[DD-PBE0] ordered AgAlSTe₀.₅Se₀.₅ (space group P1, #1): calculated VBM–CBM gap = 2.39 eV